With RPBE, we obtain for a Ge dangling bond back-bonded to three Si atoms near the SiO₂/relaxed Si₀.₇₅Ge₀.₂₅(001) interface (0.5 Å into the Si0.75Ge0.25 from interface 2, total charge 0, reaction: Ge• + HF → Ge-F + H) (remark: one path at one site in one model; not checked against measurements) an energy barrier from the initial state to the transition state of 2.06 eV, a barrier height for the reverse reaction of 0.26 eV and an energy of reaction (final minus initial state) of 1.80 eV.